FeOCl-type ZrNI: calculated and measured properties

### Density
| source | value | notes |
|---|---|---|
| PBE+D3(BJ) | 5.374 g/cm³ | calculated |
| r2SCAN | 5.09 g/cm³ | calculated |
| r2SCAN+D4 | 5.22 g/cm³ | calculated |
| rev-vdW-DF2 | 5.29 g/cm³ | calculated |
| r2SCAN+D3 | 5.29 g/cm³ | calculated |
| r2SCAN+rVV10 | 5.3 g/cm³ | calculated |
| HSE06+D3 | 5.215 g/cm³ | calculated |
| r2SCAN+D3(BJ) | 5.291 g/cm³ | calculated |
| r2SCANh | 5.11 g/cm³ | calculated |
| vdW-DF-cx | 5.36 g/cm³ | calculated |
| vdW-DF3-opt2 | 5.34 g/cm³ | calculated |
| expt. | 5.31 g/cm³ | FeOCl type, X-ray density, X-ray powder diffraction |